cyclo[CH(SiH₂)CHCHCHCH]* → cyclo[CH(SiH)CHCHCHCH]* + H* on Ni/Si-terminated NiSi(111) by harmonic transition-state theory on optB88-vdW//rev-vdW-DF2 (remark: the same calculation in rev-vdW-DF2 missed its lab check on barriers; the surface itself rearranges; a lower path, on which other bonds change too, may exist) => log10 k_fwd (s⁻¹) at 200 °C 7.4, log10 k_fwd (s⁻¹) at 300 °C 8.3, log10 k_fwd (s⁻¹) at 400 °C 9.0, log10 of the reverse rate coefficient in s⁻¹ per surface site at 300 °C, for unit coverages of the reacting species 6.0
Si–Tc pair (neutral atoms, isolated), lowest state found, a positive value means Tc is the positive end of the dipole by scalar-relativistic r2SCAN => μ(R = 1.8 Å) 1.49 D, μ(R = 2 Å) 1.97 D
the aqueous cleavage of the Si-C bond of Si(OH)3-CH2CH2SiH3 (a cluster model of SiC or SiCO) by F⁻, 3 further explicit waters, etchant at 1 mol/L, associative path by ωB97M-V/C-PCM//B3LYP-D4 (remark: this method missed its lab check) => Gibbs free energy barrier at 25 °C (largest rise from the reactants or any preceding minimum) 161.9 kJ mol⁻¹, log10 k (Eyring, per bond, k in s⁻¹, 25 °C, 1 M etchant) -15.6
cubic Ta (space group No. 229), Ge on Ta's site at the 1/2⟨111⟩ screw dislocation, 1/2⟨111⟩ dislocation, line along ⟨111⟩, one defect every 8.5 Å along the dislocation by DFT (PBEsol) (remark: the same calculation in r2SCAN missed its lab check) => dislocation binding energy E_b (E_b > 0 means attraction) 0.44 eV
CH₂-bridged OSG (SiCOH) with CH₂ at 25% of the bridging sites (modeled as Si₃₂C₁₆O₄₈H₃₂), reaction Si-O + H2O → Si-OH + H-O of one molecule with one Si-O bond, attack on Si bonded to 2 O and 2 C, cleaving one typical 1.64 Å bond to O that bridges 2 Si at 131° by r2SCAN on r2SCAN+rVV10 geometries (remark: not checked against measurements; the glass is a bond-switching model) => relative energy ΔE of the reactant complex (free gas + empty glass = 0) -0.43 eV
hexagonal WSe₂ (space group No. 194), 2H structure, tensile strain applied along [0001], other strain components free to relax by rev-vdW-DF2 (remark: not checked against measurements) => engineering tensile strain at peak stress 10 %
pristine am-InGaZnO₄ surface, F atom (bonded to Si, and to Ga of the surface) of intact adsorbed SiF4, coverage 0.86 × 10¹⁴ cm⁻² by r2SCAN+rVV10 (remark: one small patch, and a learned potential made the glass) => F-Si bond distance 1.72 Å, F(adsorbate)-Ga(surface) bond distance 2.10 Å, perpendicular height above the outermost heavy atom of the adsorbate-free substrate -0.1 Å
amorphous In-Ga-Zn oxide (In:Ga:Zn = 1:1:2), O atom (bonded to 1 Ga and 3 Zn at 1.87 to 2.13 Å), defect-free, quenched sample 5 by HSE06 on r2SCAN geometries (remark: such values missed their lab check; a learned potential made the glass) => ¹⁷O quadrupolar coupling constant C_Q 3.59 MHz
Nb (space group Im-3m), interstitial O, most stable site, O next to 6 Nb, O taken from H2O with release of H2 by PBEsol on rescaled r2SCAN geometries (remark: the same calculation in r2SCAN missed its lab check on heats of solution) => solution energy without ZPE correction -1.38 eV, solution energy with zero-point vibrational energy (ZPVE) evaluated at the r2SCAN level -1.60 eV
self-trapped holes (a peroxide at charge +2) in amorphous In-Ga-Zn oxide (In:Ga:Zn = 2:1:1) by HISS (remark: a learned potential made the glass; not checked against measurements, and a related check on crystals missed) => std. dev. of the (+2/0) CTL over VBM sites 0.19 eV, s.d. across sites at the valence band maximum of the transition energy level ε(+2/0), with the VBM as the energy zero 0.12 eV
pristine Mo(110), reaction Mo(NMe2)4 → Mo(NMe2)3* + NMe2* (Mo(NMe2)4 = tetrakis(dimethylamido)molybdenum) at a full inhibitor layer of acetic acid (bound by AcOH → C2H3O* + O* + ½ H2; 3.9 per nm²), less one molecule per cell,, lateral cell area 1.54 nm², under 10 Pa of gas by transition-state theory on rev-vdW-DF2//r2SCAN+rVV10 (remark: not checked against measurements; each molecule is taken to wait as the bound ion; its electronic state is in doubt; the adsorbed precursor is ionized, so this holds only at about one per cell; the product can fall back, so it assumes a further step that takes 1 s; with estimated vibrations) => log10(r_net / s⁻¹) per site at 150 °C, competing reactions neglected 0.9, log10(r_net / s⁻¹) per site at 250 °C, competing reactions neglected -1.4, log10(r_net / s⁻¹) per site at 350 °C, competing reactions neglected -3.9
electron-induced dipolar dissociation (DD) of an isolated Sr(OH) molecule into Sr⁺ and [OH]⁻ by B2GP-PLYP-D3(BJ)//ωB97X-D3(BJ) (remark: not checked against measurements) => 0 K thermochemical threshold energy 7.96 eV
a free-standing (111) film of 5 cation layers cut from polar orthorhombic (Pca21) HfO2, polar axis c, 1×2 cell, with 1 × (OH⁻ added on the positive face and H⁺ added on the negative face) per 90 Å² cell by LDA on r2SCAN+rVV10 geometries (remark: not checked against measurements; sensitive to the arrangement of H) => ΔE_vac (P+ surface minus P− surface) -0.83 eV
Cl-precovered (10.3 atoms/nm²), Si-terminated C54-TiSi₂(111) with adsorbed SiH₃Cl, lateral cell area: 1.36 nm² by RPBE//rev-vdW-DF2 (remark: the same calculation in rev-vdW-DF2 missed its lab check on clean surfaces; the surface itself rearranges; the layer rearranges into a lower form than its reference; the layer has a lower arrangement that the search missed; may include a further rebuilding of the surface) => energy of adsorption (negative = exothermic) 0.21 eV
interstitial H in amorphous In-Ga-Zn-O with an In:Ga:Zn atomic ratio of 4:2:3, mean across sites by HSE06 hybrid DFT (remark: a learned potential made the glass; not checked against measurements; leaves out levels buried in the valence band, so may be too shallow; some of its traps are shallow in r2SCAN, and may ionise in a larger cell) => filled Kohn-Sham defect level relative to the conduction band minimum (charge -1, as a hydroxyl beside two trapped electrons) -0.70 eV
SiO₂ (amorphous, 4.1 surface OH per nm²), B atom (in BCl; bonded to Cl, and to 2 O of the surface) of the adsorbed product of the step O-H* + O-BCl2* → (O)2BCl* + HCl (earlier: BCl3 binds at O-H and loses Cl as HCl), coverage 0.69 × 10¹⁴ cm⁻² by r2SCAN ΔSCF on r2SCAN+rVV10 geometries (remark: not checked against measurements; one small patch, and a learned potential made the glass; the surface is metastable, as it has a lower form; the product may have lower forms) => ΔBE(B 1s) vs. gas-phase BCl₃ (reference B bonded to 3 Cl) -0.83 eV, B 1s XPS shift due to initial-state effects, relative to B with 3 bonded Cl neighbors in BCl₃ vapor -0.77 eV, core-hole screening part of the B 1s CLS relative to B coordinated to 3 Cl in an isolated BCl₃ molecule -0.06 eV